First-principles data

Formula	Symmetry	System	Method	Remark	Result
Nb2Ni4Al3Ge3	I4/mmm, #139	at 5 GPa	r2SCAN	-	volumetric strain -2.787 %
PtCoNi2Si2	P4mm, #99	-	HSE06	doubtful: a missing or small moment may come from starting with too little spin, or none	cell volume per atom 11.7 Å3/atom
ordered Pt3In0.5Al0.5	P4/mmm, #123	-	PBEsol	without LO-TO splitting	highest-frequency Γ mode without LO–TO splitting 252 cm^-1
ordered LiCl0.5I0.5	I-42d, #122	-3% biaxial strain in the (001) plane	evGW0@PBEsol	-	calculated Eg 6.91 eV